Calculated properties

Task: estimate the r2SCAN+rVV10 result for Au₅S₂Br (space group No. 74).
Answer: computed band gap 1.29 eV

Q: What does GGA-PBE give for V₃Cr₂C₄ (space group No. 63)?
A: The volume is 9.2 Å³/atom.